| crystal | space group | case | theory | remark | result | observed |
|---|---|---|---|---|---|---|
| SnGe7 | R3 | +2.4% biaxial strain parallel to (0001) | DFT (PBE) | - | cell volume per atom 23.8 Å^3/atom | - |
| AgCrS2 (silver chromium disulfide) | R3m | ε_biax = +2% in the (0001) plane, all other strains zero | PBE+U | - | total magnetic moment per atom 0.75 Bohr magnetons per atom | - |
| Suzuki phase Na6MnCl8 | - | -3% uniaxial strain parallel to [110] | DFT (PBEsol) | - | largest on-site spin moment 4.333 μB; strain energy per atom 2.095 meV per atom; uniaxial stress σ (positive in tension) -0.979 GPa | - |
| La2RuAlO6 | I4/m | - | DFT (PBEsol) | - | mean density of states in a window of roughly ±0.2 eV centred on EF 0.434 states/eV per atom; degree of spin polarisation around EF -82.73 %; largest on-site spin moment 0.703 μB | - |
| Ru2CuAl5 | Pmm2 | - | DFT (PBEsol) | - | cell volume per atom 13.7 Å^3/atom | - |
| WSSe | - | 2D form | rSCAN | doubtful | valence band maximum below the vacuum level 5.29 eV | - |
| InGa2N3 | Cm | +3% biaxial strain parallel to (001) | DFT (PBEsol) | - | conduction-band effective mass 0.08 m_0 | - |
| Ba2SnTiO6 | P4/mmm | - | DFT-LDA | - | calculated Eg 2.02 eV | - |
| Sr2PbTiO6 | P4/mmm | - | mBJ | - | calculated Eg 1.03 eV | - |
| RuCoNi | Cm | -1.2% biaxial strain parallel to (100) | SevenNet-0 (machine-learned potential) | - | cell volume per atom 11.9 Å^3/atom | - |
| SnSeTe | P63mc | - | r2SCAN+rVV10 | - | density ρ 6.455 g/cm3; average nearest-neighbour interatomic distance 2.918 angstrom; lattice parameter a 3.998 angstrom; lattice parameter c 12.09 angstrom; avg. NN distance at the Sn site (6 neighbors) 2.940 angstrom | - |
| GeSe (germanium selenide) | - | 2D form | HSE06 hybrid DFT | - | electron affinity χ 3.15 eV | - |
| Y2Ni8GaAl | Cmmm | - | DFT (PBEsol) | - | softest optical mode frequency at q = 0 (negative if unstable) 95.76 cm⁻¹ | - |
| NbMo2CrN4 | P2/m | +1.5% biaxial strain parallel to (100) | MACE-MPA-0 (machine-learned potential) | - | strain energy per atom 8.881 meV per atom; mean in-plane normal stress in the tension-positive convention 9.443 GPa | - |
| 2H-silicon | - | +0.5% biaxial strain parallel to (10-10) | LAK | - | strain energy per atom 0.722 meV per atom; mean in-plane normal stress in the tension-positive convention 1.159 GPa | - |
| SnSi3Ge4 | P-4m2 | - | GFN1-xTB (tight binding) | without LO-TO splitting | ω_max(Γ) 343 cm⁻¹ | - |
| HfZrCl8 | P-1 | -1.2% biaxial strain parallel to (100) | HSE06@PBE | - | calculated Eg 5.18 eV | - |
| CrSe2 | - | sheet, +1% uniaxial strain in its plane, at right angles to a shortest lattice vector | SevenNet-l3i5 (machine-learned potential) | - | strain energy per atom 0.301 meV per atom; uniaxial membrane stress (negative in compression) 0.284 N/m | - |
| HgZnTe2 | P63mc | - | PET-OMat-S (machine-learned potential) | - | cell volume per atom 33.1 Å^3/atom | - |
| PbGeSSe | Pm | cell parameters taken from SnGeSSe | rev-vdW-DF2 | - | calculated Eg (direct) 0.728 eV | - |
| SnSiO4 | P63mc | - | r2SCAN meta-GGA | - | calculated Eg (direct) 3.735 eV | - |
| Ni4GeSi3 | Pm | - | PET-OMat-S (machine-learned potential) | - | cell volume per atom 12.5 Å^3/atom | - |
| TiRuTe | F-43m | - | r2SCAN meta-GGA | - | conduction-band effective mass 0.65 m_0 | - |
| MgZnO2 | P-6m2 | -2.25% biaxial strain parallel to (10-10) | DFT (PBEsol) | - | conduction-band effective mass 0.25 m_0 | - |
| Sc2Te3 (scandium(III) telluride) | - | 2D form, uniaxial strain εxx = -1%, x ∥ shortest lattice vector | DFT (PBE) | - | average nearest-neighbour interatomic distance 2.885 angstrom; vertical distance between the top and bottom atoms 6.933 angstrom; shortest Te nearest-neighbour distance 2.842 angstrom; longest Te–neighbour distance in the first coordination sphere 3.073 angstrom; in-plane strain perpendicular to the loading direction 0.221 % | - |
| HfWO5 | I4mm | - | r2SCAN meta-GGA | doubtful: it includes the strain energy of another functional's geometry | formation energy per atom -2.76 eV atom⁻¹ | - |
| Pt5InP | P4/mmm | +0.5% biaxial strain parallel to (110) | DFT (PBE) | - | lattice strain perpendicular to the (110) planes -0.357 % | - |
| Sr2TaSnO6 | P4/mmm | at 2.5 GPa | DFT (PBE) | - | mean density of states in a window of roughly ±0.2 eV centred on EF 0.199 states/eV per atom | - |
| Ti4AlN5 | R-3m | on the lattice of Sc4AlN5 | DFT (PBE) | - | mean density of states in a window of roughly ±0.2 eV centred on EF 0.399 states/eV per atom | - |
| CdZn2S2Te | Imm2 | cell parameters taken from MgZn2S2Te | DFT (PBEsol) | - | conduction-band effective mass 0.10 m_0 | - |
| Na3VO4 | Pmn21 | - | PBE+U | - | formation energy per atom -2.30 eV atom⁻¹ | Na3VO4 (phase not stated): formation enthalpy = -1768 kJ/mol (298 K) |
| GaAl5P3Sb3 | Cm | -2% uniaxial strain parallel to [010] | DFT-LDA | - | cell volume per atom 23.9 Å^3/atom | - |